Computed values

o-ZrO₂ (Pca2₁, polar) with 3.12% of O sites vacant and uncompensated, Zr₃₂O₆₂ supercell of a (111) film at 0% biaxial strain, uniform switching path through the tetragonal structure | DFT-LDA (remark: not checked against measurements) | energy barrier for polarization reversal: 43.7 meV per formula unit | ΔE between final and initial polarization states, E_final − E_initial, with dopants kept on their original sites: 0.3 meV per formula unit | Psp (half the switching charge along c): 58.9 μC/cm2
amorphous In-Ga-Zn-O (In:Ga:Zn = 1:4:1), O atom (bonded to 1 In, 1 Ga and 1 Zn; 3.59 Å from the defect) at an O vacancy holding one H (charge -1; as H on metal; the missing O was bonded to 1 In, 1 Ga and 1 Zn; nearest metals Ga at 1.5 Å, In at 1.8 Å, Zn at 2.3 Å, In at 3.4 Å and Ga at 3.6 Å) | LAK on r²SCAN geometries (remark: such values missed their lab check; a learned potential made the glass; metals trap two of the electrons, and in HSE06 such forms are almost never as stable as charge +1) | ¹⁷O quadrupolar coupling constant C_Q: 4.77 MHz
bare (010) face of beta-Ga₂O₃, F atom (bonded to 2 Ga of the surface) of reacted MoF6 (split into F4Mo (on Ga and O) and 2 × F (on Ga)), surface coverage 0.73 nm⁻² | PBEsol ΔSCF on r²SCAN+rVV10 geometries (remark: not checked against measurements; the surface is metastable, as it has a lower form; other products may be lower) | F 1s binding energy shift relative to F bonded to Mo in gas-phase MoF₆: -1.90 eV
thermal ALD of Rh on Rh(211) from Rh(EtCp)(cod), then O2, doses: 10 Pa for 2 s then 100 Pa for 10 s, with 5 s purges, cod: 1,5-cyclooctadiene | a mean-field microkinetic model on optB88-vdW//rev-vdW-DF2 (worse than guessing on published processes) (remark: this model missed its lab check; depends on steps whose barriers are unknown; every site acts as a step edge in the model; the precursor already loosens a ligand as it lands; the model has no sink for the precursor's carbon, so any that stays limits growth; crowding rests on a rough rule; saturation is unsure, as dense layers rebuild the surface; self-limited growth) | net Rh deposition per ALD cycle at 200 °C: 1.2 atoms/nm² | net Rh deposition per ALD cycle at 300 °C: 1.9 atoms/nm² | net Rh deposition per ALD cycle at 400 °C: 1.5 atoms/nm²